{"compound": "h-magnesia", "system": "neutral Mg_i defect, 32-atom cell", "method": "PBEsol", "calculated largest spacing between adjacent energy levels near the Fermi level [eV]": 2.937, "calculated HOMO-LUMO gap [eV]": 0.000, "expt.": "undoped MgO (Fm-3m): band gap = 7.8 eV (direct)"}